Computed values

- wurtzite GaN (P63mc), Mn on Ga's site next to Sn on Ga's site, net spin 4 μB at charge +1 and 5 μB at charge 0: r²SCAN + one-dimensional multiphonon theory with HSE06 coupling (remark: other routes probably dominate; such values missed their lab check badly, and real capture can be far faster) direct MPE electron capture cross section at room temperature (initial charge +1) 8.4e-17 cm²
- vacancy-compensated Be-doped Hf0.5Zr0.5O2 in the antipolar Pbca structure, 3.12% Be on cation sites, 1.56% V_O on O sites, εxx = εyy = -2% referred to the polar phase's (111) plane, this phase's own lowest-energy orientation, one SQS realization, Zr16Hf15BeO63: r²SCAN+rVV10 effective coordination number (ECN) of O 3.3, average bond length lav of O 2.099 Å
- h-boron nitride, B on the N site adjacent to N on the B site (BN–NB), at the measured lattice, charge +1, spin 1/2, about Cs symmetry, nucleus: N with 3 B at 1.41 to 1.46 Å, 2.92 Å from the atom with the most spin: DD-PBE0 on HSE06 geometries isotropic ¹⁴N hfcc 2.45 MHz, dipolar hyperfine coupling T of ¹⁴N (A∥ = A_iso + 2T) 3.17 MHz, CQ(¹⁴N) -1.00 MHz, Voronoi spin population of the atom 0.060 electrons
- adsorbed H2 on the iridium (211) surface already bearing 2.2 methylcyclopentadienyl groups per square nanometer, lateral cell area: 1.82 nm²: RPBE//rev-vdW-DF2 (remark: the same calculation in rev-vdW-DF2 missed its lab check on clean surfaces; it may split as it lands) ΔE_ads (negative for stable adsorption) 0.01 eV
- rutile titanium(IV) oxide (P42/mnm, no. 136), Ir-for-Ti substitution (IrTi), charge +1, spin 1, about D2h symmetry, nucleus: O with 3 Ti at 1.88 to 1.99 Å, 5.39 Å from the atom with the most spin, mean of 4 alike: HSE06 smallest-magnitude principal value of the ¹⁷O hyperfine tensor 0.03 MHz, ¹⁷O A-tensor eigenvalue of intermediate magnitude 0.16 MHz, largest-magnitude principal value of the ¹⁷O hyperfine tensor -0.96 MHz, core spin-polarisation contribution to A_iso(¹⁷O) 0.31 MHz
- wurtzite AlN with Zn on 16.7% of the cation sites and Ge on 16.7% of the cation sites, stress-free, one quasi-random Al32Zn8Ge8N48 cell, uniform polarization reversal through the layered hexagonal structure: PBEsol (remark: not checked against measurements) energy barrier to polarisation reversal, ΔEb 299.0 meV per formula unit, end-point energy difference of the switching path (final minus initial) at fixed dopant arrangement -2.8 meV per formula unit, spontaneous polarisation along c, taken as half the switched charge 135.3 μC cm⁻²
- Ge(100)-(2×1) + 1 H per dimer atom + 3.1 O/nm², removal of one surface atom as Ge(g), A = 1.28 nm² per surface cell: r²SCAN+rVV10 (remark: not checked against measurements; a rebuilt layer, which a real surface needn't reach; an upper bound) removal energy of the most easily removed site found, with surface species providing any ligands 4.68 eV
- 1.9 F/nm² adsorbed on the initially bare 4H-SiC (11-20) surface, reaction F(g) → F(surface), A = 1.07 nm² per surface cell: r²SCAN+rVV10 (remark: this method missed its lab check on metals) coverage-averaged reaction energy, 0 → this coverage -5.64 eV
- near-interface V_O, SiO2 on the polar faces of GaN, 1.1 Å into the amorphous SiO2 from interface 2, the N face, (000-1), of GaN against SiO2, total charge 0, reaction: Si-Si + HF → Si-F + H-Si: HISS (remark: one path at one site in one model; not checked against measurements) initial-state energy relative to the isolated neutral site and gas-phase HF -0.32 eV, relative energy of the final state (zero: separated neutral site and HF gas molecule) -0.31 eV
- corundum (aluminum(III) oxide), Ga-for-Al substitution adjacent to a Zn-for-Al substitution (GaAl–ZnAl), charge +1, spin 1, about C1 symmetry, nucleus: O with 3 Al at 1.89 to 2.03 Å and 1 Zn at 2.23 Å, with the most spin: PBEsol on HSE06 geometries (remark: HSE06, which gave the structure, may spread the hole too far) Fermi contact hyperfine coupling a_iso of ¹⁷O -8.49 MHz, ¹⁷O anisotropic HFCC A_aniso (A∥ = A_iso + 2A_aniso) -31.4 MHz, ¹⁷O quadrupole coupling constant -6.23 MHz, Voronoi spin population of the atom 0.399 electrons
- diamond cubic elemental silicon (Fd-3m, no. 227), substitutional W impurity (WSi), charge -1, spin 1/2, about D2d symmetry, nucleus: Si with 4 Si at 2.35 to 2.36 Å, 4.52 Å from the atom with the most spin, mean of 8 alike: HSE06 (remark: the isotropic part lacks core polarization) smallest-magnitude principal value of the ²⁹Si hyperfine tensor 1.22 MHz, ²⁹Si A-tensor principal component of second-largest magnitude 1.64 MHz, ²⁹Si A-tensor eigenvalue of greatest magnitude 1.86 MHz
- scission of surface-bound Co(CH2CCH2)(CO)2 into surface-bound Co(CH2CCH2)(CO) and CO on Co(0001): r²SCAN+rVV10//rev-vdW-DF2 (remark: this method puts whole depositions too far uphill; its magnetic state may differ from rev-vdW-DF2's) reaction energy with each species adsorbed separately -0.28 eV